Computed values

Task: estimate the PBEsol result for gallium orthovanadate (GaVO$_4$) [Cmcm].
Answer: volume per atom 11.5 Å^3/atom

Task: estimate the PBEsol0 result for Ba$_2$HfS$_2$Se$_2$ [I4/mmm].
Answer: calculated band gap 2.01 eV

Task: estimate the r2SCAN+rVV10 result for ZrGe2S2Se4 [C2] (remark: doubtful: it relaxed to a cell whose proportions differ from the given one's by over 8%).
Answer: volume per atom 23.7 Å^3/atom

Q: What does PBEsol+D3(BJ) give for SrLi$_2$SiTe$_4$ [I$\bar{4}$2m] ((001) in-plane biaxial strain of +0.8%)?
A: The volume per atom is 27.4 Å^3/atom.

Q: What does r2SCAN give for RbLi2As [#160]?
A: The ΔE$_f$ is -0.70 eV per atom.

Q: What does PBEsol give for InAl$_5$P$_6$ [C222] (remark: doubtful)?
A: The average electron effective mass is 0.33 mₑ.

Task: estimate the PBEsol result for SnGe2SiO8 [P2/m].
Answer: bulk elastic modulus 231 GPa

Q: What does HSE06 give for LaSbO4 [I41/a]?
A: The a-axis length is 5.413 Å, the c is 11.71 Å, the mass per unit volume is 6.282 g/cm^3 and the average nearest-neighbor distance ⟨d$_{NN}$⟩ is 1.984 Å.